[MACE-MPA-0 (machine-learned potential)] rhombohedral HfZr2NbN4 (R3m), ε = +1.5% along [0001], all other strain components zero: total energy per atom referenced to zero strain = 3.152 meV atom⁻¹, applied uniaxial stress (σ > 0 for tension) = 5.624 GPa
[PET-OMat-S (machine-learned potential)] tetragonal FeCoB2 (I-4m2), uniaxial strain ∥ [100]: +1%: total energy per atom referenced to zero strain = 0.660 meV atom⁻¹, applied uniaxial stress (σ > 0 for tension) = 2.696 GPa
[MACE-MPA-0 (machine-learned potential)] NaLiTa2O6 (R3), -1.5% uniaxial strain along [1-100]: total energy per atom referenced to zero strain = 1.510 meV atom⁻¹, applied uniaxial stress (σ > 0 for tension) = -2.782 GPa
[PET-MAD-S 1.6 (machine-learned potential)] rhombohedral ordered PbZr0.5Ti0.5O3 (R3m), uniaxial strain ∥ [0001]: -3%: total energy per atom referenced to zero strain = 6.699 meV atom⁻¹, applied uniaxial stress (σ > 0 for tension) = -5.305 GPa
[DFT (PBEsol)] LuScSi2O7 (C2), +3.6% shear strain between [010] and [001]: total energy per atom referenced to zero strain = 3.524 meV atom⁻¹, shearing stress (τ) = 2.625 GPa, directionally averaged hole effective mass (harmonic mean) = 2.485 mₑ
[MACE-MPA-0 (machine-learned potential)] orthorhombic ordered Cd0.5Zn0.5Sn2O5 (Amm2), +1% equibiaxial strain in (010): total energy per atom referenced to zero strain = 1.780 meV atom⁻¹, average in-plane stress (σ_xx + σ_yy)/2 (tensile > 0) = 2.009 GPa
[DFT (PBEsol)] tetragonal RuIn3 (P42/mnm), uniaxial strain ∥ [001]: +3%: total energy per atom referenced to zero strain = 4.814 meV atom⁻¹, applied uniaxial stress (σ > 0 for tension) = 2.398 GPa
[DFT-LDA] wurtzite InSb, strained +1.5% in shear between [1-100] and [11-20]: total energy per atom referenced to zero strain = 0.429 meV atom⁻¹, shearing stress (τ) = 0.304 GPa
[EAM (force field)] hexagonal MgAu2Al (P63/mmc), uniaxial strain ∥ [0001]: -3%: total energy per atom referenced to zero strain = 6.906 meV atom⁻¹, applied uniaxial stress (σ > 0 for tension) = -4.051 GPa
[MACE-MPA-0 (machine-learned potential)] Cs2ClBr (P4/mmm), -3% biaxial strain in the (001) plane: total energy per atom referenced to zero strain = 8.330 meV atom⁻¹, average in-plane stress (σ_xx + σ_yy)/2 (tensile > 0) = -1.193 GPa
[DFT (PBE)] paraelectric hexagonal YMnO3, +2% equibiaxial strain in (10-10) (remark: doubtful: the cells may differ in a second way, such as a distortion that only some of them made, so their differences needn't come from the stated change): total energy per atom referenced to zero strain = 1.613 meV atom⁻¹, average in-plane stress (σ_xx + σ_yy)/2 (tensile > 0) = 3.697 GPa
[DFT (PBE)] orthorhombic ordered Ba0.5Ca0.5ZrO3 (Imm2), ε = -2.25% along [100], all other strain components zero (remark: doubtful): total energy per atom referenced to zero strain = 6.342 meV atom⁻¹
[DFT (PBEsol)] orthorhombic ordered Ge0.5SiSn0.5C (Imm2), +1.5% equibiaxial strain in (010) (remark: doubtful): total energy per atom referenced to zero strain = 5.120 meV atom⁻¹
[DFT (r2SCAN)] orthorhombic Cu12Sn3Sb (Pmm2), +1.5% equibiaxial strain in (001), other strain components zero (remark: doubtful): total energy per atom referenced to zero strain = 4.757 meV atom⁻¹
[DFT (PBEsol)] In2Ga2AlAs5 (Cm), +1.5% uniaxial strain along [001]: total energy per atom referenced to zero strain = 1.069 meV atom⁻¹, applied uniaxial stress (σ > 0 for tension) = 0.967 GPa
[CHGNet 0.3.0 (machine-learned potential)] orthorhombic ZrSi2O6 (C222), +1.5% equibiaxial strain in (001): total energy per atom referenced to zero strain = 1.762 meV atom⁻¹, average in-plane stress (σ_xx + σ_yy)/2 (tensile > 0) = 1.059 GPa
[Stillinger-Weber (force field)] β-GaN, +1% equibiaxial strain in (001): total energy per atom referenced to zero strain = 2.316 meV atom⁻¹, average in-plane stress (σ_xx + σ_yy)/2 (tensile > 0) = 3.209 GPa
[PET-OMAD-S (machine-learned potential)] tetragonal ordered Hg0.75Zn0.25Te (P-4m2), +2.4% equibiaxial strain in (001), other strain components zero: total energy per atom referenced to zero strain = 10.00 meV atom⁻¹, average in-plane stress (σ_xx + σ_yy)/2 (tensile > 0) = 1.929 GPa
[GFN1-xTB (tight binding)] monoclinic ordered Sn0.2Si0.3Ge0.5 (Cm), +2.4% equibiaxial strain in (100): total energy per atom referenced to zero strain = 11.22 meV atom⁻¹, average in-plane stress (σ_xx + σ_yy)/2 (tensile > 0) = 2.885 GPa
[DFT (PBEsol)] rhombohedral Ba2PCl (R-3m), -1.5% equibiaxial strain in (10-10): total energy per atom referenced to zero strain = 2.852 meV atom⁻¹, average in-plane stress (σ_xx + σ_yy)/2 (tensile > 0) = -0.861 GPa
[rigid-ion Morse (force field)] cuprite (Cu2O), +1% equibiaxial strain in (111): total energy per atom referenced to zero strain = 0.835 meV atom⁻¹, average in-plane stress (σ_xx + σ_yy)/2 (tensile > 0) = 1.073 GPa
[SevenNet-l3i5 (machine-learned potential)] NbMo2Se4 (C2/m), +2% uniaxial strain along [001]: total energy per atom referenced to zero strain = 0.527 meV atom⁻¹, applied uniaxial stress (σ > 0 for tension) = 0.365 GPa
[rigid-ion Morse (force field)] cubic MgNiCr4O8 (F-43m), +1.2% equibiaxial strain in (111): total energy per atom referenced to zero strain = 3.130 meV atom⁻¹, average in-plane stress (σ_xx + σ_yy)/2 (tensile > 0) = 3.898 GPa
[DFT (PBEsol)] CuPt-type GaAs0.5Sb0.5, uniaxial strain ∥ [0001]: -3%: total energy per atom referenced to zero strain = 8.074 meV atom⁻¹, applied uniaxial stress (σ > 0 for tension) = -3.238 GPa